Task: estimate the DFT-r2SCAN result for the (112) surface of Nd2Rh2Pd4B in P4/mmm.
Answer: γ$_{surf}$ 1.54 J/m2

Q: What does DFT-r2SCAN give for the (11-23) surface of Zr2RhAl3 in R-3m?
A: The γ$_{surf}$ is 1.90 J/m2.

Q: What does r²SCAN+rVV10 give for the (2 2 1) face of CClF$_{3}$ in #36?
A: The γ$_{surf}$ is 0.10 J/m2.

Q: What does DFT-r2SCAN give for the (1 1 0) face of AlBS$_{4}$Zn in #82?
A: The γ$_{surf}$ is 0.63 J/m2.

Q: What does DFT-r2SCAN give for the (110) surface of ScTaOs2 in Fm-3m?
A: The γ$_{surf}$ is 2.88 J/m2.

Q: What does DFT-r2SCAN give for the (01-12) surface of Mg3OsO6 in R-3?
A: The γ$_{surf}$ is 1.15 J/m2.

Q: What does DFT-r2SCAN give for the (1 1 1) face of AsCuSiTi in #129?
A: The γ$_{surf}$ is 1.40 J/m2.

Task: estimate the DFT-r2SCAN result for the (2 0 1) face of As$_{2}$NiU in #129 (remark: perhaps lowered by a distortion).
Answer: γ$_{surf}$ 1.19 J/m2

Task: estimate the DFT-r2SCAN result for the (0 0 1) face of CoFe$_{4}$Si in #123.
Answer: γ$_{surf}$ 2.26 J/m2

Task: estimate the DFT-r2SCAN result for the (1 0 0) face of Al$_{8}$CaFe$_{4}$ in #139.
Answer: γ$_{surf}$ 1.53 J/m2

Task: estimate the DFT-r2SCAN result for the (1 5 1) face of CuGe$_{4}$Zr$_{2}$ in #63.
Answer: γ$_{surf}$ 1.52 J/m2

Q: What does DFT-r2SCAN give for the (0 0 1) face of Co$_{3}$Fe$_{2}$Mn in #123?
A: The γ$_{surf}$ is 2.38 J/m2.

Q: What does r²SCAN+rVV10 give for the (0 1 0) face of Ag$_{2}$CdPbSTe$_{3}$ in #8?
A: The γ$_{surf}$ is 0.35 J/m2.

Task: estimate the DFT-r2SCAN result for the (010) surface of KLiZn3O4 in Cm.
Answer: γ$_{surf}$ 1.00 J/m2

Task: estimate the r²SCAN+rVV10 result for the (3 3 1) face of GaIn$_{7}$Sb$_{8}$ in #216.
Answer: γ$_{surf}$ 0.68 J/m2

Task: estimate the DFT-r2SCAN result for the (1 1 0) face of Cu$_{3}$Ga$_{3}$Se$_{8}$Sn in #81.
Answer: γ$_{surf}$ 0.45 J/m2

Task: estimate the DFT-r2SCAN result for the (131) surface of Zr3GeSi in Cmmm.
Answer: γ$_{surf}$ 1.86 J/m2

Task: estimate the r²SCAN+rVV10 result for the (0 1 0) face of Ag$_{4}$BaTe$_{3}$ in #63.
Answer: γ$_{surf}$ 0.36 J/m2

Q: What does r²SCAN+rVV10 give for the (100) surface of In4Sb3P in P-43m?
A: The γ$_{surf}$ is 0.67 J/m2.

Q: What does DFT-r2SCAN give for the (1 0 0) face of Al$_{2}$O$_{6}$Se in #58?
A: The γ$_{surf}$ is 1.24 J/m2.

Task: estimate the DFT-r2SCAN result for the (1 1 2) face of AlAsSeZn in #25.
Answer: γ$_{surf}$ 0.61 J/m2

Q: What does DFT-r2SCAN give for the (0 1 1) face of Co$_{3}$Sc$_{2}$Si$_{5}$ in #72?
A: The γ$_{surf}$ is 1.71 J/m2.

Q: What does DFT-r2SCAN give for NdCoAl₄ (012) in Pmma (no spin)?
A: The γ$_{surf}$ is 1.46 J/m2.

Q: What does r²SCAN+U+rVV10 give for the (0001) face of BiCl$_{6}$CsMn in #149?
A: The γ$_{surf}$ is 0.17 J/m2.

Task: estimate the DFT-r2SCAN result for the (1 0 2) face of Al$_{2}$BeTe$_{4}$ in #82.
Answer: γ$_{surf}$ 0.47 J/m2

Task: estimate the DFT-r2SCAN result for the (11$\bar{2}$0) face of hexagonal CdS.
Answer: γ$_{surf}$ 0.43 J/m2

Task: estimate the DFT-r2SCAN result for the (10$\bar{1}$3) face of GeLiSbTe$_{3}$ in #156.
Answer: γ$_{surf}$ 0.23 J/m2

Task: estimate the DFT-r2SCAN result for the (21$\bar{3}$1) face of AlFe$_{3}$Sc$_{2}$ in #166.
Answer: γ$_{surf}$ 1.96 J/m2

Task: estimate the DFT-r2SCAN result for the (2 1 1) face of chalcopyrite AgGaSe$_{2}$.
Answer: γ$_{surf}$ 0.45 J/m2

Task: estimate the DFT-r2SCAN result for the (1 1 0) face of Cu$_{4}$Nb$_{5}$Si$_{4}$ in #87.
Answer: γ$_{surf}$ 2.09 J/m2

Q: What does DFT-r2SCAN give for the (3 1 0) face of Al$_{2}$Cd$_{5}$Te$_{8}$ in #119 (remark: perhaps lowered by a distortion)?
A: The γ$_{surf}$ is 0.37 J/m2.

Task: estimate the DFT-r2SCAN result for the (0 1 1) face of Al$_{3}$Sc$_{2}$ in #43.
Answer: γ$_{surf}$ 1.49 J/m2